{"formula": "LiSiON", "sg": "Pca21", "xc": "r2SCAN", "remark": "signs depend on the cell's orientation", "piezoelectric constant d15 [pC/N]": 0.9, "piezoelectric constant d24 [pC/N]": 2.1, "piezoelectric constant d31 [pC/N]": 0.5, "piezoelectric constant d32 [pC/N]": 2.4, "piezoelectric constant d33 [pC/N]": -4.3}
{"formula": "ordered Mg0.5Cd0.5Te0.25Se0.75", "sg": "C2", "case": "T/K = 300", "xc": "r²SCAN+rVV10", "50% quantile of the κ_L-weighted phonon frequency distribution for a 100 nm grain size [1/cm]": 36, "90% quantile of the κ_L-weighted phonon frequency distribution for a 100 nm grain size [1/cm]": 99}